Simulation summary

Q: What does r2SCAN give for La₂CoIr₄As₃ (P4̄m2, tetragonal)?
A: The magnetization is 0.16 T and the spin polarisation at the Fermi level is -24 %.

Task: estimate the r2SCAN result for monoclinic Ba₂TiO₄.
Answer: bulk modulus K 70 GPa

Task: estimate the r2SCAN+rVV10 result for t-BaSnF₄.
Answer: mean atomic volume 17 Å³/atom

Q: What does r2SCAN+rVV10 shifted to the HSE06 gap give for C₁₃H₁₆ClCuN₃O₃ (P1̄, triclinic)?
A: The refractive index extrapolated to infinite wavelength is 1.76, the clamped-ion dielectric permittivity ε(∞) is 3.09, the 589 nm refractive index is 1.80, the long-wavelength refractive-index anisotropy is 0.379, the birefringence (λ = 589 nm) is 0.427 and the νd is 24.